Calculated properties

Compound; Symmetry; System; Theory; Remark; Result
ZnInGaO₄; R3m; tungsten-for-zinc substitution, ordered approximant, net defect charge +4 e; HSE; its small supercell probably lowers the symmetry; "nearest-neighbor W–O distance (3 O atoms) 1.79 angstrom; stretching force constant between tungsten and each of its 3 nearest oxygen atoms 33.4 eV/Å²; interatomic distance r(W–O) to the 4th closest O atom 1.81 angstrom; bond-stretching force constant k between W and its 4th closest O atom 27.9 eV/Å²; interatomic distance r(W–O) to the 5th closest O atom 2.30 angstrom; bond-stretching force constant k between W and its 5th closest O atom -1.2 eV/Å²"
Al(111) (clean); -; band of the Al-Cl stretch of Cl bonded to Al (one mode per cell) at the reacting site after the step MoOCl4 → MoOCl3* + Cl*, cell covering 1.1 square nanometres; r²SCAN+rVV10; the product may have lower forms; "mean length of the bonds involved in the stretch 2.181 angstrom; bond-parallel Cartesian force constant k_∥ between the two bonded atoms 9.7 eV/Å²"
amorphous SiO2 with 4.1 OH per nm²; -; "reaction O-[C3H9Si]* + Ta(NMe2)5 → O-Ta(NMe2)4* + [C3H9Si]NMe2 (Ta(NMe2)5 = pentakis(dimethylamido)tantalum) at a full inhibitor layer of (dimethylamino)trimethylsilane (bound by SiMe3(NMe2) + H* → SiC3H9* + C2H7N; 2.8 per nm²), less one molecule per cell,, 1.45 nm² cell"; HSE06-D3(BJ)//r²SCAN+rVV10; "not checked against measurements; one patch of a glass that a learned potential made; the slab has a lower form"; "adsorbed-product state energy with respect to the isolated reactants -0.65 eV; reaction energy from the separated reactants to the separated products -0.06 eV"
gaseous Nb(NEt2); -; name: (diethylamido)niobium; binary-encounter-Bethe (BEB) theory on Hartree-Fock orbitals with an ωB97M-V threshold; "not checked against measurements; Hartree-Fock's electronic state may differ from DFT's"; "maximum total ionisation cross section by electron impact 19.3 Å²; E(σ_max) for electron-impact ionization 68 eV"
wurtzite ZnO; P63mc; Rh on Zn's site; r²SCAN; -; "d_NN(Rh–O) at q = +3 1.87 angstrom; off-centre displacement of the Rh atom at charge +3 0.30 angstrom; d_NN(Rh–O) at q = +2 1.93 angstrom; off-centre displacement of the Rh atom at charge +2 0.32 angstrom; d_NN(Rh–O) at q = 0 2.13 angstrom; off-centre displacement of the Rh atom at charge 0 0.04 angstrom"
bcc W(001)/W(001) interface with 8.3 × 10¹⁴ F atoms/cm² between the two sides; -; layers listed bottom to top, close-packed directions aligned; PBEsol with spin–orbit coupling + Landauer transport; "the same calculation in r2SCAN missed its lab check on sharp joins of pure metals; an idealized interface"; "specific resistance 1.81 fΩ m²; mean electron reflection probability 59.7 %; Landauer conductance divided by cross-sectional area 0.3302 ×10¹⁵ S/m²"
p(2×2)-O/Ir(111) (0.25 ML, fcc hollow); -; "C atom (in C6H19N3Si; bonded to 3 H and N; one of 6 alike) of reacted SiH(NMe2)3 (rearranged), at a coverage of 0.98/nm²"; RPBE ΔSCF on r²SCAN+rVV10 geometries; "not checked against measurements; other products may be lower"; C 1s core-electron binding energy shift (ΔCEBE) from C attached to 3 H and one N in gaseous (Me2N)3SiH, with the substrate's pre-adsorption work function φ added 0.05 eV
bare Cu(100); -; ordered monolayer of the carboxylic acid C19H38O2 (R-COOH → RCOO* + ½ H2, R = octadecyl), 4.51 molecules per nm², 2 per cell; rev-vdW-DF2; "this kind of calculation missed its lab check; such tilts were far too large"; avg. tail tilt vs. surface normal 35.5 °
polar o-phase (Pca21) ZrO₂ (001) film with 4 layers of metal ions and vacuum on both sides; -; P along c, 1 F⁻ adsorbed on the P+ surface and 1 F substituting for O on the P− surface per 27 Å²; one-shot HSE06 on r²SCAN+rVV10 orbitals and geometries; not checked against measurements; "surface energy (mean of both faces, relative to the crystal and free HF and H2O at 0 K) 0.93 J/m^2; E_rel w.r.t. bulk monoclinic P21/c, HF(g) and H₂O(g) at 0 K 448.9 meV per cation; energy of the uncleaved crystal above the bulk monoclinic phase (space group P21/c) 62.4 meV per cation"
gaseous ZnClI; -; name: chloroiodozinc; ωB97M-V//ωB97X-D3(BJ); "not checked against measurements; probably a little low, as the bonds to iodine come out too short"; "vertical first electron affinity 0.26 eV; VDE (anion) 2.34 eV"
gaseous ScCl2(SMe)⁻; -; doublet, anion of: dichloro(methanethiolato)scandium; ωB97X-D3(BJ); -; "net atomic charge of scandium in the Hirshfeld scheme 0.18 e; least positive chlorine partial atomic charge (Hirshfeld) -0.40 e; max. Hirshfeld charge on one Cl atom -0.39 e; Hirshfeld charge on the methanethiolato ligand -0.40 e; net Hirshfeld spin population at the Sc site 0.94; spin population (Hirshfeld) of each chlorine atom 0.02"
adsorbed CH₃F on Si-terminated CoSi₂(111); -; -; r²SCAN+rVV10//rev-vdW-DF2; the same calculation in rev-vdW-DF2 missed its lab check; "chemisorption or physisorption energy (negative if bound) -0.20 eV; formation energy w.r.t. CH₄(g) + HF(g) + H₂(g) 1.00 eV"
the transition state of the gas-phase abstraction HfF4 + H → HfF3 + HF; -; doublet path; ωB97X-D3(BJ); -; "r(Hf–F) for the bond being broken 2.22 angstrom; Hf–F Mayer BO (bond being broken) 0.38; length of the forming H–F bond 1.10 angstrom; Mayer bond order of the incipient H···F bond 0.51"
zinc blende AlN with La on 8.33% of the cation sites; -; stress-free, one quasi-random Al44La4N48 cell; r²SCAN; the same calculation in HSE06 missed its lab check; calculated E_g (counting any defect levels) 3.17 eV
polar orthorhombic (Pca21) HfO₂ with Y on 3.12% of the cation sites and F on 1.56% of the anion sites; -; fully relaxed, single Hf₃₁YO₆₃F SQS; GGA-PBEsol; not checked against measurements; "cell parameter a 5.236 angstrom; b-axis lattice parameter 5.028 angstrom; unit-cell edge c 5.055 angstrom"
gas-phase dissociative electron attachment e⁻ + IrCp(CO) → IrCp⁻ + CO; -; -; PBE0-D3(BJ)//ωB97X-D3(BJ); "not checked against measurements; a ground state's spin is unsure"; thermochemical reaction threshold ΔE(0 K) 2.01 eV
reaction Ta((CH3)3CN)(N(CH3)2)3(g) + 2 SiCl4(g) + 1/2 H2(g) → TaSi2(s) + CH3C(CH2)CH3(g) + 2 CH3NCH2(g) + 2 HCN(g) + 8 HCl(g); -; -; RPBE//rev-vdW-DF2; this method missed its lab check, putting depositions too far uphill; "electronic reaction energy ΔE_r 10.94 eV; reaction Gibbs energy at 200 °C with all gaseous species at partial pressures of 1 bar 3.09 eV; reaction Gibbs energy at 300 °C with all gaseous species at partial pressures of 1 bar 1.68 eV; reaction Gibbs energy at 400 °C with all gaseous species at partial pressures of 1 bar 0.27 eV"
bare GaN(10-10); -; "etch step *NH + HBr(g) → Br (on 1 Ga) + *NH-H (HBr splitting its H-Br bond; once the site has reacted with 1 HBr), 0.99 nm² cell"; rev-vdW-DF2//r²SCAN+rVV10; not checked against measurements; "ΔE‡ relative to the adsorbed reactants 0.48 eV; E(TS) − E(separated reactants) 0.00 eV; backward barrier 1.55 eV"
amorphous In-Ga-Zn oxide (In:Ga:Zn = 4:1:1); -; "Ga atom (with a share of the trapped electrons; neighbours O at 1.85, 1.87 and 1.90 Å; nearest metal In at 2.79 Å; 1.66 Å from the defect) at an O vacancy holding one H (charge -1; as H on metal; the missing O was bonded to 4 In; nearest metals Ga at 1.7 Å, In at 1.7 Å, In at 1.8 Å, In at 3.2 Å and Zn at 3.6 Å)"; HSE06 ΔSCF on r²SCAN geometries; "not checked against measurements; a learned potential made the glass; it may ionize in a larger cell; metals trap two of the electrons, and in HSE06 such forms are almost never as stable as charge +1; without the cell's charged background, about 0.2 eV higher per unit of positive charge"; E_B(Ga 2p) − ⟨E_B(Ga 2p, defect-free film)⟩ -0.68 eV
the gas-phase ion-pair formation e⁻ + CFCl → CCl⁺ + F⁻ + e⁻; -; -; CCSD(T)//ωB97X-D3(BJ); not checked against measurements; thermochemical reaction threshold ΔE(0 K) 10.35 eV
fragmentation of gaseous SiH(NCO) into SiH and NCO⁻ upon electron capture; -; -; B2GP-PLYP-D3(BJ)//ωB97X-D3(BJ); not checked against measurements; thermochemical reaction threshold ΔE(0 K) 1.19 eV
unmodified molybdenum (110); -; ordered monolayer of the thiol C6H5F9S (R-SH → RS* + ½ H2, R = 1H,1H,2H,2H-perfluorohexyl), molecular coverage 2.86 nm⁻², 1 per periodic cell; rev-vdW-DF2; "this kind of calculation missed its lab check; such changes were mostly too negative"; work function change upon coating -0.18 eV
β-Si₃N₄(0001) substrate with reactive-site densities of 6.0 NH₂/nm² and 6.0 NH/nm²; -; "reaction N-H* + N-SiH(NMe2)2* → (N)2SiH(NMe2)* + HNMe2 (later ligand exchange; following N-H* + SiH(NMe2)3 → N-SiH(NMe2)2* + HNMe2; the grafted Si is bonded to one NH of the surface), cell cross-section 1.50 nm² parallel to the surface"; r²SCAN+rVV10; may be largely strain; Si-N bond length of the newly formed bond in the product 1.77 angstrom
CuAl₂; I4/mcm; hafnium-for-aluminum substitution, chemical potentials bounded by the elemental phases or spontaneous vacancy formation, competing compounds not considered; r²SCAN; not checked against measurements; "solution energy of Hf under Cu-rich conditions, relative to bulk Hf -0.67 eV; solution energy of Hf under Al-rich conditions, relative to bulk Hf -0.42 eV"